Ta2Nb7 (C2/m), at 4 GPa / HSE06 hybrid DFT / calculated band gap Eg 0.0 eV
SiSSe (I-4m2) / rev-vdW-DF2 / cell volume per atom 23 Å³ per atom
KLi2LaI6 (R3) / GGA-PBEsol / cell volume per atom 37 Å³ per atom
orthorhombic AlB2Ga2N5 (No. 44), [010], [001] shear strain component = +5.4% / HSE06+BSE / spectral reflectance at 589 nm 15.96 % / real part of the complex refractive index at 589 nm 2.331